tetragonal Ti2FeIr (space group #123) was studied in PBEsol, where its N(E) within ~0.2 eV of EF equals 0.696 states/eV per atom, its ⟨vF⟩ equals 3.283 10⁵ m/s, its electron spin polarization in an energy window around EF equals 43.08 %, its G_Hill equals 84.34 GPa, its Young's modulus E in the Hill approximation equals 224.0 GPa and its elastic modulus C11 equals 345.7 GPa.